Relaxed structures from a DFT study of interstitial O at the threading mixed (a+c) dislocation in AlN (P63mc)

They can include metastable forms and reference structures, such as a clean host or a free molecule. Learned potentials proposed many of the starting structures, and made any amorphous part.

The defect in the dipole's cell (Al336N336O, charge -1, net moment 1 μB), relaxed in r2SCAN:
673
Lattice="18.421 -18.8895 1.8583 18.7425 18.8895 -2.6399 0 0 9.9566" pbc="T T T"
N 22.893 11.656 -1.555
N 16.701 11.76 -1.472
Al 27.495 7.196 -1.424
N 19.828 11.704 -1.432
N 15.285 14.539 -1.358
Al 25.942 9.837 -1.278
N 21.556 14.378 -1.287
N 18.461 14.429 -1.249
Al 26.051 4.577 -1.069
Al 24.428 7.206 -1.092
Al 13.497 9.958 -1.144
Al 15.105 7.212 -0.998
Al 22.875 9.874 -1.009
Al 24.471 12.517 -1.032
N 20.386 17.099 -0.975
N 17.3 17.171 -0.961
Al 23.019 4.522 -0.852
Al 18.25 7.221 -0.887
Al 21.358 7.206 -0.917
Al 16.65 9.933 -0.942
Al 19.784 9.901 -0.897
Al 15.133 12.676 -0.933
Al 16.82 4.517 -0.797
Al 19.941 4.522 -0.771
Al 18.3 12.608 -0.797
Al 21.41 12.572 -0.83
Al 24.812 1.851 -0.69
Al 34.524 0.969 -0.579
Al 18.663 1.818 -0.576
Al 21.742 1.82 -0.604
Al 16.955 15.346 -0.599
Al 20.073 15.284 -0.579
Al 29.551 -0.477 -0.523
Al 23.572 -0.88 -0.381
Al 26.639 -0.8 -0.393
N 31.831 4.604 -0.35
Al 18.911 18.008 -0.263
Al 25.45 -3.56 -0.1
Al 9.456 0.488 -0.096
Al 33.415 3.708 -0.102
N 30.379 -4.264 -0.004
Al 6.569 0.784 0.044
N 7.101 4.436 -0.012
Al 28.639 -3.442 0.121
Al 3.515 0.865 0.064
Al 27.191 -6.23 0.197
Al 13.155 -3.716 0.23
N 8.841 7.12 0.308
Al 5.447 3.543 0.39
N 29.069 4.513 0.37
N 10.378 4.293 0.477
N 27.454 7.202 0.454
N 10.41 9.936 0.468
Al 30.356 -6.109 0.558
N 8.719 -4.713 0.621
Al 8.627 3.44 0.599
N 25.906 9.86 0.607
Al 11.771 -6.43 0.707
Al 7.203 6.22 0.706
N 11.967 7.135 0.657
N 7.174 -7.299 0.786
Al 30.64 3.632 0.766
N 26.031 4.554 0.809
N 24.41 7.206 0.796
N 13.521 9.962 0.773
Al 10.293 -3.825 0.881
Al 29.037 6.326 0.852
N 15.124 7.208 0.915
N 22.85 9.886 0.883
N 24.417 12.551 0.857
Al 10.257 -9.057 0.969
N 32.645 -1.533 0.972
N 13.681 4.432 0.963
N 23.024 4.509 1.04
Al 10.365 6.136 1.045
N 18.261 7.216 1.017
N 21.356 7.204 0.978
Al 27.48 8.973 1.025
N 16.661 9.937 0.964
N 19.776 9.909 1.002
N 15.153 12.689 0.975
Al 32.223 -3.378 1.13
N 27.868 1.917 1.051
N 16.845 4.503 1.111
N 19.958 4.51 1.128
N 18.286 12.624 1.104
N 21.375 12.595 1.066
Al 8.755 -6.434 1.196
N 5.825 -4.582 1.156
N 31.256 1.664 1.151
N 24.824 1.826 1.207
Al 11.939 8.986 1.203
N 34.486 1.044 1.323
N 12.513 1.64 1.327
N 15.603 1.768 1.319
N 18.687 1.803 1.326
N 21.763 1.804 1.295
Al 27.587 3.71 1.324
Al 25.98 6.339 1.294
N 20.019 15.316 1.321
N 16.913 15.361 1.303
N 29.563 -0.541 1.366
Al 13.555 6.27 1.42
Al 24.41 8.982 1.361
Al 13.518 11.796 1.369
N 7.799 -1.978 1.48
N 20.519 -0.91 1.537
N 23.598 -0.901 1.521
N 26.661 -0.843 1.507
Al 12.165 3.452 1.534
Al 22.919 6.308 1.534
Al 15.075 9.033 1.463
Al 21.33 8.993 1.548
Al 22.917 11.652 1.533
N 4.722 -1.839 1.598
N 14.372 -0.996 1.633
N 17.44 -0.922 1.572
Al 24.59 3.634 1.625
Al 16.706 6.32 1.598
Al 19.829 6.316 1.631
Al 18.218 9.02 1.581
Al 16.691 11.736 1.595
Al 19.83 11.69 1.646
N 18.862 18.047 1.636
N 22.336 -14.379 1.717
N 19.222 -14.339 1.739
Al 7.416 -3.767 1.703
N 22.343 -3.62 1.742
N 11.379 -1.23 1.706
Al 34.282 -0.791 1.661
Al 15.31 3.584 1.719
Al 21.528 3.613 1.747
Al 15.266 14.468 1.701
N 19.242 -3.62 1.76
N 25.476 -3.591 1.809
Al 31.321 -0.437 1.758
N 9.42 0.523 1.76
Al 29.432 1.28 1.837
Al 18.434 3.615 1.776
N 33.351 3.813 1.794
Al 18.446 14.392 1.823
Al 21.549 14.353 1.795
N 16.169 -14.276 1.903
N 20.94 -11.682 1.88
N 24.086 -11.721 1.938
N 22.552 -9.013 1.943
N 20.939 -6.318 1.884
N 24.067 -6.316 1.926
N 16.173 -3.643 1.867
N 6.564 0.82 1.93
Al 23.335 0.917 1.932
Al 26.402 0.986 1.854
Al 18.867 -17.986 1.961
N 17.842 -11.649 1.978
N 19.432 -8.994 1.965
N 17.84 -6.317 1.965
Al 4.405 -3.649 1.972
N 28.66 -3.462 2.023
Al 14.116 0.828 2.006
N 3.524 0.895 1.961
Al 17.183 0.893 1.992
Al 20.259 0.904 1.975
N 16.339 -8.995 2.131
N 25.699 -9.012 2.066
N 27.22 -6.247 2.109
N 13.147 -3.755 2.099
Al 33.019 2.031 2.078
Al 17.296 17.106 2.13
Al 20.373 17.064 2.103
Al 20.75 -15.295 2.222
N 14.762 -11.64 2.244
N 14.773 -6.354 2.18
Al 19.01 -1.807 2.213
Al 22.093 -1.802 2.189
Al 25.185 -1.764 2.202
Al 28.278 -1.633 2.218
Al 11.167 0.554 2.18
Al 17.681 -15.259 2.31
Al 15.944 -1.83 2.283
Al 9.556 -1.593 2.311
Al 6.362 -1.023 2.258
Al 3.25 -0.928 2.333
N 5.464 3.578 2.297
Al 22.485 -12.61 2.431
N 13.264 -8.999 2.442
Al 20.811 -4.508 2.384
Al 23.933 -4.494 2.41
Al 12.911 -1.957 2.396
Al 19.383 -12.579 2.459
Al 20.987 -9.899 2.519
Al 19.403 -7.201 2.53
Al 22.507 -7.206 2.504
N 30.408 -6.118 2.481
Al 17.733 -4.512 2.456
N 8.645 3.46 2.491
O 30.45 3.938 2.528
Al 16.325 -12.54 2.646
Al 17.902 -9.882 2.622
Al 24.11 -9.919 2.564
Al 25.65 -7.183 2.612
N 11.712 -6.366 2.586
Al 14.705 -4.559 2.647
Al 27.113 -4.402 2.562
Al 8.201 1.599 2.627
N 7.23 6.241 2.615
N 11.725 -11.633 2.653
Al 16.337 -7.212 2.69
N 10.13 -3.654 2.716
Al 5.128 1.742 2.654
Al 2.052 1.802 2.666
N 28.953 6.373 2.733
Al 27.25 -9.932 2.758
N 10.206 -9.025 2.848
Al 32.018 4.698 2.846
Al 14.835 -9.877 2.873
Al 28.8 -7.105 2.874
N 27.422 8.973 2.911
Al 13.281 -12.541 3.001
Al 13.291 -7.225 3.005
N 32.16 -3.405 3
Al 7.111 4.386 3.05
N 10.42 6.143 2.967
N 8.694 -6.373 3.078
Al 11.676 -4.554 3.065
Al 30.423 -4.291 3.087
N 11.973 8.976 3.12
N 27.491 3.681 3.192
N 25.922 6.318 3.183
Al 11.787 -9.884 3.255
N 13.582 6.257 3.332
N 24.369 8.97 3.25
N 13.543 11.802 3.287
Al 10.262 -7.268 3.44
N 12.142 3.468 3.428
Al 29.005 4.676 3.429
N 22.878 6.285 3.429
Al 8.812 7.102 3.369
N 15.092 9.031 3.375
N 21.31 8.987 3.444
N 22.896 11.659 3.423
N 34.244 -0.764 3.541
N 24.525 3.596 3.519
N 16.704 6.308 3.504
N 19.806 6.299 3.532
N 18.217 9.017 3.484
Al 10.382 9.926 3.53
N 16.707 11.746 3.504
N 19.83 11.701 3.546
N 7.29 -3.672 3.578
N 31.332 -0.388 3.634
N 15.291 3.566 3.626
N 21.481 3.582 3.647
Al 10.416 4.304 3.556
Al 27.482 7.24 3.565
N 15.307 14.493 3.611
Al 8.858 -4.62 3.739
N 26.309 0.941 3.748
N 29.255 1.34 3.704
N 18.402 3.591 3.68
Al 11.947 7.137 3.718
Al 25.94 9.858 3.698
N 18.465 14.419 3.728
N 21.557 14.376 3.69
N 23.267 0.872 3.831
Al 13.497 9.953 3.834
N 18.868 -17.95 3.859
Al 7.23 -7.268 3.876
N 4.329 -3.606 3.864
N 14.097 0.797 3.904
N 17.149 0.86 3.892
N 20.211 0.869 3.875
Al 26.039 4.591 3.916
Al 24.424 7.215 3.887
Al 24.47 12.525 3.949
Al 32.615 -1.629 3.979
N 33.172 2.052 3.96
Al 13.647 4.461 4.026
Al 15.106 7.213 3.981
Al 16.653 9.926 4.037
Al 22.874 9.877 3.969
Al 15.142 12.655 4.046
N 17.306 17.141 4.028
N 20.39 17.093 4.003
N 20.758 -15.267 4.123
N 18.971 -1.841 4.112
N 22.055 -1.839 4.09
N 25.155 -1.803 4.102
N 28.271 -1.65 4.101
N 11.149 0.587 4.059
Al 23.012 4.526 4.128
Al 18.251 7.219 4.092
Al 21.358 7.207 4.061
Al 19.785 9.899 4.081
Al 21.41 12.571 4.148
N 17.67 -15.223 4.203
N 15.902 -1.869 4.183
N 9.427 -1.367 4.211
N 6.281 -0.96 4.162
N 3.189 -0.881 4.234
Al 27.681 2.07 4.217
Al 16.82 4.519 4.182
Al 19.939 4.523 4.207
Al 18.301 12.602 4.18
N 22.495 -12.588 4.334
Al 5.847 -4.602 4.251
N 20.784 -4.531 4.284
N 23.92 -4.515 4.318
N 12.883 -2.024 4.277
Al 24.763 1.852 4.3
N 19.38 -12.56 4.355
N 20.983 -9.891 4.419
N 19.382 -7.21 4.426
N 22.501 -7.213 4.408
N 17.697 -4.54 4.35
Al 34.625 0.983 4.355
Al 12.506 1.683 4.404
Al 15.578 1.79 4.389
Al 18.658 1.819 4.402
Al 21.727 1.821 4.376
Al 16.953 15.327 4.382
Al 20.071 15.281 4.399
N 16.307 -12.513 4.533
N 17.884 -9.874 4.514
N 24.122 -9.912 4.472
N 25.663 -7.192 4.525
N 14.655 -4.596 4.532
N 27.12 -4.425 4.479
Al 29.576 -0.406 4.455
N 8.135 1.676 4.518
Al 17.398 -17.032 4.593
N 16.304 -7.222 4.58
Al 7.747 -2.04 4.563
Al 20.492 -0.893 4.613
Al 23.573 -0.88 4.598
Al 26.646 -0.794 4.588
N 2.024 1.848 4.561
N 5.085 1.795 4.553
N 27.278 -9.938 4.675
Al 4.705 -1.872 4.67
Al 11.284 -1.202 4.696
Al 14.33 -0.958 4.719
Al 17.412 -0.9 4.65
Al 31.769 1.147 4.676
N 30.171 1.996 4.738
N 31.898 4.661 4.674
Al 18.909 18.007 4.708
Al 19.258 -14.37 4.82
Al 22.36 -14.413 4.79
N 14.806 -9.862 4.759
N 28.833 -7.122 4.792
Al 19.225 -3.601 4.838
Al 22.321 -3.601 4.816
N 13.25 -12.475 4.889
N 13.241 -7.246 4.887
N 11.603 -4.633 4.949
Al 16.164 -3.615 4.949
Al 25.452 -3.559 4.882
Al 9.45 0.48 4.866
Al 33.446 3.705 4.917
Al 16.218 -14.307 4.991
Al 20.955 -11.696 4.958
Al 24.083 -11.737 5.007
Al 19.444 -8.989 5.046
Al 22.548 -9.011 5.018
Al 17.845 -6.299 5.047
Al 20.931 -6.304 4.961
Al 24.049 -6.299 4.999
N 30.381 -4.28 4.973
Al 6.569 0.777 5.023
Al 3.526 0.864 5.043
N 7.105 4.431 4.964
Al 17.878 -11.659 5.065
N 11.74 -9.88 5.135
Al 25.68 -9.012 5.134
Al 28.652 -3.431 5.107
Al 16.372 -8.98 5.219
Al 27.194 -6.227 5.177
Al 13.165 -3.69 5.198
Al 14.828 -11.62 5.332
N 10.2 -7.289 5.316
Al 14.795 -6.326 5.275
N 28.923 4.686 5.262
N 8.841 7.119 5.286
Al 5.45 3.541 5.367
N 27.434 7.25 5.448
N 10.41 9.937 5.447
Al 13.31 -8.99 5.535
Al 30.356 -6.118 5.539
Al 30.452 3.728 5.473
N 10.377 4.286 5.451
N 8.732 -4.652 5.607
Al 8.63 3.439 5.574
N 11.967 7.132 5.636
N 25.894 9.876 5.584
Al 11.761 -6.373 5.666
Al 7.205 6.218 5.684
Al 11.779 -11.616 5.753
N 7.175 -7.277 5.757
N 26.026 4.559 5.797
N 24.401 7.212 5.772
N 13.521 9.96 5.752
N 24.414 12.558 5.838
Al 10.253 -9.022 5.944
N 32.629 -1.626 5.873
N 13.675 4.419 5.945
Al 29.014 6.394 5.87
N 15.122 7.204 5.894
N 16.661 9.933 5.944
N 22.846 9.889 5.862
Al 10.286 -3.845 6.003
N 23.02 4.51 6.019
Al 10.366 6.131 6.022
N 18.26 7.215 5.996
N 21.354 7.204 5.957
Al 27.469 9.004 6.013
N 19.775 9.909 5.981
N 21.372 12.597 6.045
N 15.157 12.679 5.958
N 5.827 -4.575 6.134
Al 32.237 -3.431 6.07
N 27.82 1.965 6.079
N 16.843 4.5 6.09
N 19.956 4.509 6.107
N 18.286 12.623 6.083
Al 8.75 -6.405 6.169
N 24.809 1.822 6.192
Al 11.939 8.984 6.182
N 29.587 -0.503 6.307
N 34.654 1.007 6.253
N 12.515 1.613 6.312
N 15.6 1.76 6.295
N 18.684 1.801 6.304
N 21.757 1.803 6.275
Al 25.97 6.348 6.271
Al 24.405 8.986 6.341
Al 13.518 11.796 6.348
N 20.015 15.317 6.3
N 16.908 15.356 6.287
N 7.777 -1.954 6.444
Al 27.607 3.761 6.367
Al 13.552 6.263 6.4
Al 15.073 9.031 6.442
N 17.415 -16.985 6.476
N 20.513 -0.911 6.515
N 23.593 -0.903 6.498
N 26.656 -0.834 6.478
N 31.765 1.125 6.548
Al 12.163 3.435 6.526
Al 22.916 6.309 6.515
Al 21.328 8.993 6.527
Al 22.914 11.655 6.512
N 4.722 -1.837 6.572
N 11.281 -1.353 6.584
N 14.332 -1.007 6.623
N 17.427 -0.925 6.552
Al 34.255 -0.802 6.585
Al 24.588 3.632 6.605
Al 16.705 6.318 6.577
Al 19.828 6.315 6.61
Al 18.217 9.018 6.56
Al 16.692 11.733 6.576
Al 19.829 11.691 6.625
N 18.853 18.051 6.607
N 22.342 -14.38 6.694
N 19.233 -14.336 6.714
Al 7.396 -3.739 6.693
N 19.24 -3.62 6.738
N 22.342 -3.621 6.721
N 9.434 0.549 6.722
Al 29.668 1.485 6.714
Al 15.311 3.579 6.698
Al 21.527 3.613 6.727
Al 15.26 14.464 6.676
N 16.17 -3.644 6.843
N 25.476 -3.588 6.788
Al 31.316 -0.62 6.848
Al 26.42 1 6.841
Al 18.434 3.613 6.755
N 33.439 3.745 6.778
Al 18.443 14.394 6.803
Al 21.545 14.356 6.774
Al 18.9 -17.984 6.936
N 16.181 -14.276 6.874
N 20.943 -11.682 6.858
N 24.088 -11.722 6.916
N 19.435 -8.993 6.943
N 22.554 -9.013 6.922
N 17.842 -6.317 6.943
N 20.94 -6.318 6.862
N 24.067 -6.315 6.904
Al 4.4 -3.647 6.95
N 6.578 0.823 6.916
N 3.543 0.893 6.941
Al 23.333 0.914 6.915
N 17.846 -11.649 6.956
N 25.7 -9.01 7.045
N 28.668 -3.437 7.003
Al 14.123 0.823 6.998
Al 17.182 0.892 6.973
Al 20.257 0.903 6.955
N 16.345 -8.993 7.109
N 27.223 -6.24 7.087
N 13.144 -3.779 7.068
Al 33.255 1.956 7.111
Al 17.283 17.121 7.085
Al 20.362 17.069 7.078
Al 20.759 -15.295 7.199
N 14.77 -11.629 7.219
N 14.78 -6.357 7.16
Al 19.004 -1.808 7.192
Al 22.091 -1.803 7.167
Al 25.188 -1.759 7.177
Al 28.299 -1.579 7.168
Al 11.185 0.513 7.158
Al 17.698 -15.256 7.289
Al 15.927 -1.835 7.266
Al 9.424 -1.369 7.258
Al 6.337 -1.014 7.253
Al 3.247 -0.928 7.311
N 5.471 3.581 7.275
N 30.393 3.585 7.312
Al 19.388 -12.579 7.437
Al 22.487 -12.611 7.409
N 13.273 -9.001 7.417
Al 17.732 -4.513 7.435
Al 20.81 -4.508 7.363
Al 23.934 -4.492 7.388
Al 12.855 -1.991 7.385
Al 20.989 -9.899 7.497
Al 24.112 -9.919 7.542
Al 19.404 -7.201 7.509
Al 22.508 -7.206 7.482
N 11.722 -6.388 7.539
N 30.408 -6.116 7.462
Al 27.121 -4.387 7.536
N 8.648 3.465 7.465
Al 16.327 -12.54 7.622
N 11.724 -11.615 7.632
Al 17.905 -9.882 7.601
Al 25.653 -7.18 7.589
Al 14.708 -4.563 7.63
Al 8.208 1.615 7.624
Al 5.136 1.747 7.635
Al 2.073 1.801 7.647
N 7.231 6.243 7.593
Al 27.251 -9.932 7.737
Al 16.342 -7.213 7.672
Al 31.921 4.512 7.698
N 10.205 -9.015 7.825
N 10.162 -3.712 7.779
N 28.973 6.293 7.756
Al 14.841 -9.876 7.855
Al 28.801 -7.102 7.853
N 10.421 6.142 7.945
N 27.425 8.945 7.896
Al 13.287 -12.508 8.014
Al 13.297 -7.235 7.98
N 8.687 -6.38 8.047
N 32.174 -3.434 7.956
Al 7.113 4.389 8.03
Al 11.711 -4.609 8.089
Al 30.434 -4.28 8.062
N 11.974 8.977 8.099
Al 11.788 -9.871 8.233
N 27.524 3.681 8.239
N 25.918 6.305 8.155
N 24.366 8.961 8.229
N 13.581 6.252 8.31
Al 8.813 7.102 8.347
N 13.543 11.81 8.265
Al 10.264 -7.262 8.419
N 12.135 3.453 8.412
Al 29.152 4.523 8.422
N 22.878 6.282 8.409
N 15.091 9.032 8.353
N 21.308 8.986 8.423
N 34.216 -0.763 8.49
N 24.532 3.591 8.496
Al 10.419 4.305 8.539
N 16.703 6.307 8.482
N 19.805 6.299 8.51
N 18.214 9.021 8.463
Al 10.383 9.928 8.508
N 7.281 -3.66 8.557
N 15.292 3.561 8.604
N 21.485 3.581 8.626
Al 8.831 -4.638 8.728
N 31.254 -0.611 8.714
N 26.379 0.942 8.74
N 29.505 1.302 8.686
N 18.404 3.59 8.659
Al 11.948 7.137 8.696
N 18.921 -17.957 8.835
N 4.322 -3.602 8.842
N 23.294 0.876 8.815
Al 7.224 -7.262 8.862
N 14.104 0.787 8.89
N 17.153 0.859 8.872
N 20.22 0.869 8.855
Al 32.653 -1.651 9.018
N 11.172 0.502 9.026
N 33.087 2.039 8.971
Al 13.646 4.453 9.005
N 20.774 -15.267 9.102
N 18.968 -1.842 9.09
N 22.054 -1.837 9.068
N 25.148 -1.802 9.08
N 28.235 -1.67 9.078
N 9.311 -1.245 9.108
Al 31.376 1.273 9.078
Al 27.87 2.001 9.104
N 17.705 -15.231 9.186
Al 5.841 -4.595 9.233
N 15.895 -1.875 9.16
N 6.254 -0.956 9.152
N 3.177 -0.879 9.211
N 19.386 -12.56 9.334
N 22.498 -12.586 9.312
N 17.696 -4.543 9.329
N 20.784 -4.531 9.263
N 23.918 -4.516 9.295
N 12.852 -2.053 9.262
N 20.984 -9.891 9.397
N 19.382 -7.211 9.405
N 22.501 -7.213 9.386
Al 12.495 1.639 9.39
Al 15.579 1.785 9.374
N 16.315 -12.527 9.508
N 17.885 -9.879 9.493
N 24.122 -9.911 9.45
N 25.662 -7.193 9.502
N 14.66 -4.607 9.514
N 27.114 -4.432 9.454
N 8.142 1.704 9.512
N 2.002 1.847 9.546
N 5.078 1.8 9.532
Al 17.459 -17.047 9.577
N 16.303 -7.234 9.561
Al 7.732 -2.026 9.559
Al 17.406 -0.903 9.627
Al 20.49 -0.893 9.591
N 14.806 -9.901 9.742
N 27.279 -9.938 9.653
Al 4.689 -1.869 9.657
Al 14.304 -0.976 9.69
Al 19.274 -14.37 9.799
Al 22.367 -14.411 9.77
N 28.834 -7.119 9.771
Al 19.223 -3.602 9.816
Al 22.32 -3.601 9.794
Al 11.171 -1.371 9.76
N 13.25 -12.56 9.887
Al 20.958 -11.695 9.937
N 13.252 -7.29 9.864
Al 20.93 -6.304 9.94
N 11.669 -4.753 9.938
Al 16.162 -3.619 9.929
Al 16.242 -14.317 9.973
Al 17.878 -11.663 10.042
Al 24.084 -11.736 9.985
Al 19.443 -8.991 10.024
Al 22.548 -9.01 9.996
Al 17.842 -6.304 10.026
Al 24.048 -6.3 9.977
N 11.743 -9.923 10.116
Al 25.68 -9.013 10.112
Al 16.366 -8.996 10.197
Al 14.818 -11.671 10.314
N 10.203 -7.327 10.299
Al 14.79 -6.341 10.251
Al 13.314 -9.025 10.515
Al 11.792 -11.669 10.734
N 17.353 -17.003 11.479
